Computed values

α-cristobalite SiO2(101) with 4.9 single silanols per nm², band of the antisymmetric C-H stretch of CH2 bonded to two C (one mode per cell) at the reacting site after the step Ru(chd)(CO)3 → Ru(chd)(CO)2* + CO (chd = 1,3-cyclohexadiene), 1.6 nm² cell | rev-vdW-DF2 (remark: not checked against measurements; the product may have lower forms) | IR band intensity per simulation cell (electric field along the surface normal) 2.1 km/mol
otherwise hydrogen-covered silicon (110) face, band of the Si-H stretch of SiH bonded to three Si (4 modes per cell) at the reacting site after the step BCl3(g) → BCl2* + Cl* (at two bonded surface atoms (bare Si and bare Si)), 1.3 nm² supercell | r2SCAN+rVV10 (remark: not checked against measurements; the product may have lower forms) | IR band intensity per simulation cell (electric field along the surface normal) 19 km/mol
(0001) face of beta-Si$_3$N$_4$ carrying 6.0 NH$_2$ sites and 6.0 NH sites per nm², band of the wag of NH2 bonded to Hf and Si (one mode per cell) at the reacting site after the step N-Hf(NH2)(NMe2)2* + NH3 → N-Hf(NH2)2(NMe2)* + HNMe2 (earlier: Hf(NMe2)4 binds at N-H and loses NMe2 as HNMe2, then NH3 replaces the grafted group's NMe2 with NH2, releasing HNMe2), 1.5 nm² supercell | rev-vdW-DF2 (remark: not checked against measurements; the product may have lower forms) | IR band intensity per simulation cell (electric field along the surface normal) 26 km/mol